First-principles data

Task: estimate the PET-MAD-S 1.6 (machine-learned potential) result for NiAs-type NbS (P63/mmc) (+1.5% uniaxial strain along [1-100]).
Answer: elastic strain energy 1.720 meV per atom and uniaxial stress σ (positive in tension) 2.371 GPa

Q: What does GGA-PBEsol give for AuCuIn2Pd6 (P-1)?
A: The density of electronic states g(E) within roughly 0.4 eV on either side of the Fermi level is 0.430 states/eV per atom.

Task: estimate the PBEsol+DMFT result for S3Te5Ti4 (Cm).
Answer: largest long-lived d-shell local moment in the paramagnetic state 0.118 μB, instantaneous d-shell moment (maximum over sites) 1.551 μB and ratio of the quasiparticle effective mass to the band mass 1.137

Task: estimate the SevenNet-0 (machine-learned potential) result for MgSc2SiN4 (I-42m).
Answer: bulk modulus K 155 GPa

Task: estimate the GGA-PBEsol result for InNb2 (I4/mmm).
Answer: bulk modulus K 144 GPa

Q: What does PBEsol+D3 give for C6H10O6 (C2) (under 6 GPa pressure)?
A: The harmonic mean of the directional hole effective masses is 1.879 m₀.

Q: What does r²SCAN give for RhSiTa4 (I422)?
A: The ΔHf is -0.47 eV per atom.

Task: estimate the GGA-PBEsol result for AsBa4Cl5 (Immm).
Answer: crystallographic density Dx 3.799 g/cm^3, mean NN distance 3.091 Å, cell length a 4.750 Å, length of lattice vector b 8.515 Å, c 17.33 Å and average distance from the Cl site to the atoms in its nearest-neighbour shell 3.246 Å

Q: What does GFN1-xTB (tight binding) give for C4NTi5 (Immm)?
A: The average volume per atom is 9.7 Å³ per atom.

Task: estimate the rigid-ion Morse (force field) result for Mg2SiO4 (P-3m1) (-0.75% uniaxial strain along [1-100]).
Answer: elastic strain energy 0.203 meV per atom and uniaxial stress σ (positive in tension) -0.827 GPa

Task: estimate the HSE06 result for WNi3 (Pmmn).
Answer: average volume per atom 11.5 Å³ per atom

Q: What does GGA-PBEsol give for La2Au2Cu (C2/m)?
A: The ΔHf is -0.61 eV per atom.

Q: What does rigid-ion Morse (force field) give for Al4ZrGeO10 (Amm2) (remark: without LO-TO splitting)?
A: The top zone-centre optical mode is 1066 cm^-1.

Q: What does GGA-PBEsol give for Ca2CdO3 (P-3m1)?
A: The cell length a is 3.380 Å, the c is 8.104 Å, the crystallographic density Dx is 4.981 g/cm^3 and the mean NN distance is 2.363 Å.

Task: estimate the GGA-PBEsol result for Co8Ga4NbTa3 (Pm-3m) (AFM, alternating (111) planes).
Answer: crystallographic density Dx 11.44 g/cm^3 and mean NN distance 2.536 Å

Q: What does r²SCAN give for LaPtGa2 (Cmmm) (-1.5% biaxial strain in the (010) plane)?
A: The average volume per atom is 20.8 Å³ per atom.

Task: estimate the GGA-PBEsol result for Ga2MgO6Si (R3).
Answer: average electron effective mass 0.32 m₀

Q: What does HSE06+D3 give for InGa2TeSe2 (P3m1)?
A: The computed minimum direct band gap is 0.988 eV.

Q: What does GGA-PBEsol give for Bi3RuSc2O9 (P-3m1) (remark: without LO-TO splitting)?
A: The top zone-centre optical mode is 781 cm^-1.

Q: What does r²SCAN give for Ag2AsCs4P (Amm2)?
A: The harmonic mean of the directional hole effective masses is 1.167 m₀.

Q: What does GGA-PBEsol give for C5Nb4 (I4/m) (keeping the Nb4N5 lattice)?
A: The density of electronic states g(E) within roughly 0.2 eV on either side of the Fermi level is 0.406 states/eV per atom.

Task: estimate the HSE06 result for GaN2Y (P-3m1).
Answer: computed minimum direct band gap 1.683 eV

Task: estimate the r²SCAN result for As2BrClSr4 (P-1) (ordered, space group P-1).
Answer: average electron effective mass 0.45 m₀

Q: What does HSE06 give for AlAs5Ga6N2 (Cm) (-2.4% axial strain in the [010] direction)?
A: The d_max from Ga to its first coordination shell is 2.442 Å and the mean transverse normal strain is 0.588 %.